Computed values

ωB97M-V//ωB97X-D3(BJ) gives gaseous GaMe(SMe) (name: (methanethiolato)(methyl)gallium) an energy of the relaxed cation relative to the cation at the neutral geometry of -1.04 eV and a ΔE_relax (anion, neutral geometry → anion geometry) of -0.46 eV.
rev-vdW-DF2 gives the reaction Ru(acac)(CO)* → Ru(acac)* + CO* on Ru(10-11) (acac: acetylacetonate) a Ru–O distance in the transition state, breaking bond of 2.93 Å, an abs(ν_imag) at the TS, rigid slab of 47 1/cm, a net Bader charge of the adsorbate at the transition state of -0.85 e and a ΔZPE‡ (forward) of -0.03 eV.
RPBE at r2SCAN's lattice predicts that a carbon–titanium defect pair (C_O–Ti_Hf) in HfO₂ (space group Pca2₁, No. 29) (charge -2, at a 4-fold site of O, C1 symmetry, local vibrational mode: the only one, mainly a stretch of Ti-C) (remark: its lab check passed, but had no case like this) has a harmonic vibrational frequency of 884 1/cm.
RPBE//r2SCAN+rVV10 gives the reaction O-AlMe2* + O3 → O-AlMe(CH2-OOOH)* (oxidant's insertion; following O-H* + AlMe3 → O-AlMe2* + CH4; the grafted Al is bonded to one O and one OH of the surface) on α-phase Al₂O₃(0001) surface after hydroxylation, with an areal density of bridging OH of 15.3 nm⁻² (in-plane supercell area 1.37 nm²) (remark: not checked against measurements) an energy of the product at the best site found, relative to the separated reactants of -1.49 eV.
DFT-r2SCAN predicts that an O atom (neighbours Zn at 1.98 Å (which has 4 O), In at 2.13 Å (6 O), In at 2.19 Å (6 O), In at 2.23 Å (5 O)) in amorphous InGaZnO_x (In/Ga/Zn molar ratio 3/1/2) (defect-free, melt-quenched sample 2) (remark: not checked against measurements; a learned potential made the glass) has an initial-state O 1s core-level shift (CLS) from the mean O binding energy in the defect-free film of -0.54 eV.
HSE06 on r2SCAN geometries predicts that a Ga atom (bonded to 4 O at 1.81 to 1.94 Å) in a-GaZnO (Ga:Zn = 1:2) (defect-free, melt-quenched sample 1) (remark: such values missed their lab check; a learned potential made the glass) has a ⁷¹Ga quadrupolar coupling constant C_Q of -20.1 MHz.
DFT-r2SCAN predicts that an In atom (bonded to 5 O; 3.54 Å from the defect) at an O vacancy (charge +2; the missing O was bonded to 2 In and 1 Zn; nearest metals In at 2.2 Å, Zn at 2.3 Å, In at 2.4 Å, Ga at 3.2 Å and In at 3.5 Å) in reduced-density amorphous InGaZnO₄ (ρ = 4.75 g cm⁻³) (remark: not checked against measurements; a learned potential made the glass; includes a lasting rearrangement of the glass; without the cell's charged background, about 0.2 eV higher per unit of positive charge; with the core hole its sign may differ) has an initial-state In 1s core-level shift (CLS) from the mean In binding energy in the defect-free film of 0.50 eV and an initial-state ΔBE(In 1s) vs. the same atom without the defect of 0.35 eV.
RPBE + Boltzmann transport predicts that hexagonal HfRuP (remark: the same calculation in r2SCAN missed its lab check; the phonons aren't converged; the lattice has imaginary phonons at 295 K in one or more functionals; the mean free path is too short for Boltzmann transport to be reliable) has a ρa(373 K), phonon-limited of 750 micro-ohm cm, a phonon-limited electrical resistivity along c at 373 K of 135 micro-ohm cm and an average electrical resistivity over crystal directions at 373 K, phonon scattering only of 298 micro-ohm cm.
LAK on r2SCAN geometries predicts that a Ga atom (bonded to 4 O; 3.73 Å from the defect) at interstitial H (charge -1; as a hydroxyl; nearest metals Ga at 2.4 Å, In at 2.6 Å, Ga at 2.6 Å, In at 3.0 Å and Zn at 3.1 Å) in amorphous In-Ga-Zn oxide (In:Ga:Zn = 2:3:1) (remark: such values missed their lab check; a learned potential made the glass; metals trap two of the electrons, and in HSE06 such forms are almost never as stable as charge +1) has a ⁷¹Ga quadrupolar coupling constant C_Q of -15.0 MHz.
r2SCAN + Landauer transport gives the asymmetric 35.4° grain boundary (1 -4 1)/(-11 -4 5) (Σ27) in fluorite AuAl2 (remark: this method missed its lab check on pure metals' clean boundaries; may not be converged) a resistance-area product of 1.17 fΩ m², a mean electron reflectance with the (1 4̄ 1) grain as the incident side of 46.9 %, a mean electron reflectance with the (1̄1 4̄ 5) grain as the incident side of 46.2 % and a Landauer conductance per unit cross-sectional area of 0.3961 ×10¹⁵ S/m².
rev-vdW-DF2 predicts that the formation of surface-bound C₆H₆ and H from adsorbed cyclo[CH₂CHCHCHCHCH] on Cu(111) has a C–H distance in the transition state, breaking bond of 1.39 Å, an abs(ν_imag) at the TS, rigid slab of 929 1/cm, a net Bader charge of the adsorbate at the transition state of -0.13 e and a ΔZPE‡ (forward) of -0.16 eV.
r2SCAN+rVV10//rev-vdW-DF2 predicts that the reaction CHC* → CH* + C* on Co/Si-terminated CoSi(100) precovered with 12.8 Si per nm² (slab cell with a surface area of 1.17 nm²) (remark: the same calculation in rev-vdW-DF2 missed its lab check on clean surfaces' barriers; the surface itself rearranges; the barrier may be too high, as the path starts above the reactants' lowest state; the products may have a lower form, or attract; the slab's lower magnetic state isn't used) has a reverse activation energy relative to the separately adsorbed products of 0.85 eV.